Calculated properties

Within HISS, Y$_2$GaSnGe [P2$_1$/m, No. 11] is found to have a density of states within about 0.4 eV of the Fermi level of 0.377 states/eV per atom. Within GGA-PBEsol, ordered AlP$_{0.4}$As$_{0.6}$ [C2, No. 5] is found to have a bulk modulus of 78 GPa.